An O atom (bonded to 2 In and 2 Zn; 3.45 Å from the defect) at interstitial H (charge +1; as a hydroxyl; nearest metals In at 2.7 Å, In at 2.8 Å, Zn at 2.8 Å, In at 2.9 Å and In at 3.1 Å) in amorphous In-Zn oxide (In:Zn = 2:1) was studied in HSE06 on r2SCAN geometries (remark: such values missed their lab check; a learned potential made the glass), where its ¹⁷O NMR quadrupolar coupling parameter C_Q equals -1.15 MHz.
An O atom (bonded to 4 In; to 3 In and 1 Ga without the defect; 3.62 Å from the defect) at an O vacancy holding one H (charge +1; as H on metal; the missing O was bonded to 3 In; nearest metals In at 2.2 Å, In at 2.5 Å, In at 2.6 Å, In at 2.8 Å and Ga at 3.0 Å) in amorphous In-Ga oxide (In:Ga = 3:1) was studied in LAK on r2SCAN geometries (remark: such values missed their lab check; a learned potential made the glass), where its ¹⁷O NMR quadrupolar coupling parameter C_Q equals -2.09 MHz.
Within r2SCAN with semicore states, an O atom (bonded to 3 Ga and 1 Zn at 1.91 to 2.10 Å) in gallium zinc oxide (amorphous, 2 Ga per 1 Zn) (no defects, quench #3) (remark: such values missed their lab check; a learned potential made the glass; the sign means little, as η is near 1) is found to have a ¹⁷O NMR quadrupolar coupling parameter C_Q of 2.72 MHz.
Within r²SCAN, an O atom (bonded to 1 In and 2 Zn; 3.01 Å from the defect) at interstitial H (charge -1; as H on metal; nearest metals Zn at 1.6 Å, Ga at 1.7 Å, Ga at 3.5 Å, In at 3.5 Å and In at 3.6 Å) in amorphous phase of In-Ga-Zn-O with 1:1:2 cation stoichiometry (remark: such values missed their lab check; a learned potential made the glass; usually not the lowest form at this charge) is found to have a ¹⁷O NMR quadrupolar coupling parameter C_Q of 4.24 MHz and a η (EFG) of 0.79.
Within r²SCAN, an O atom (bonded to 1 In and 3 Ga; 2.82 Å from the defect) at interstitial H (charge -1; as a hydroxyl; nearest metals In at 2.5 Å, In at 2.5 Å, In at 2.5 Å, Ga at 2.9 Å and Ga at 3.1 Å) in amorphous In-Ga oxide (In:Ga = 1:2) (remark: such values missed their lab check; a learned potential made the glass; metals trap two of the electrons, and in HSE06 such forms are almost never as stable as charge +1; includes a lasting rearrangement of the glass) is found to have a ¹⁷O NMR quadrupolar coupling parameter C_Q of -2.64 MHz and a η (EFG) of 0.56.
Within HSE06 on r2SCAN geometries, an O atom (bonded to 1 Ga and 2 Zn; 3.65 Å from the defect) at interstitial H (charge +1; as a hydroxyl; nearest metals Zn at 2.3 Å, Zn at 2.3 Å, Ga at 2.4 Å, Zn at 2.5 Å and Ga at 3.0 Å) in gallium zinc oxide (amorphous, 1 Ga per 1 Zn) (remark: such values missed their lab check; a learned potential made the glass) is found to have a ¹⁷O NMR quadrupolar coupling parameter C_Q of 6.31 MHz.
Within r²SCAN, an O atom (bonded to 4 In; 3.42 Å from the defect) at interstitial H (charge -1; as a hydroxyl; nearest metals In at 2.6 Å, In at 2.6 Å, In at 2.7 Å, In at 2.8 Å and In at 3.1 Å) in amorphous phase of In-Ga-Zn-O with 10:1:1 cation stoichiometry (remark: such values missed their lab check; a learned potential made the glass; it may ionize in a larger cell; metals trap two of the electrons, and in HSE06 such forms are almost never as stable as charge +1) is found to have a ¹⁷O NMR quadrupolar coupling parameter C_Q of -2.08 MHz and a η (EFG) of 0.61.
Within HSE06 on r2SCAN geometries, an O atom (bonded to 4 Zn; 3.89 Å from the defect) at interstitial H (charge -1; as H on metal; nearest metals Zn at 1.6 Å, Zn at 1.7 Å, Zn at 3.1 Å, Zn at 3.5 Å and Ga at 3.5 Å) in gallium zinc oxide (amorphous, 1 Ga per 5 Zn) (remark: such values missed their lab check; a learned potential made the glass; usually not the lowest form at this charge; includes a lasting rearrangement of the glass) is found to have a ¹⁷O NMR quadrupolar coupling parameter C_Q of -1.76 MHz.
An O atom (bonded to 2 In and 1 Ga; 2.77 Å from the defect) at interstitial H (charge -1; as H on metal; nearest metals Zn at 1.6 Å, Ga at 1.8 Å, In at 3.1 Å, In at 3.3 Å and In at 3.3 Å) in amorphous In-Ga-Zn oxide (In:Ga:Zn = 3:1:1) was studied in r²SCAN (remark: such values missed their lab check; a learned potential made the glass; usually not the lowest form at this charge), where its ¹⁷O NMR quadrupolar coupling parameter C_Q equals 4.82 MHz and its η (EFG) equals 0.49.
Within r²SCAN, an O atom (neighbours Zn at 1.91 Å (which has 3 O), Zn at 1.98 Å (4 O), Zn at 2.05 Å (4 O), In at 2.27 Å (5 O); 1.65 Å from the defect) at an O vacancy (charge +2; the missing O was bonded to 4 Zn; nearest metals Zn at 1.9 Å, Zn at 2.2 Å, Zn at 2.5 Å, Zn at 2.5 Å and Zn at 3.3 Å) in indium zinc oxide (amorphous, 1 In per 5 Zn) (remark: such values missed their lab check; a learned potential made the glass; the sign means little, as η is near 1) is found to have a ¹⁷O NMR quadrupolar coupling parameter C_Q of 1.88 MHz and a η (EFG) of 0.97.
Within r2SCAN with semicore states, an O atom (bonded to 1 In and 3 Ga at 1.85 to 2.42 Å) in amorphous In-Ga oxide (In:Ga = 1:1) (defect-free, quenched sample 5) (remark: such values missed their lab check; a learned potential made the glass) is found to have a ¹⁷O NMR quadrupolar coupling parameter C_Q of 3.50 MHz.
An O atom (bonded to 2 In and 1 Ga at 1.88 to 2.20 Å) in amorphous In-Ga-Zn oxide (In:Ga:Zn = 3:2:1) (defect-free, quenched sample 5) was studied in r2SCAN with semicore states (remark: such values missed their lab check; a learned potential made the glass), where its ¹⁷O NMR quadrupolar coupling parameter C_Q equals 4.66 MHz.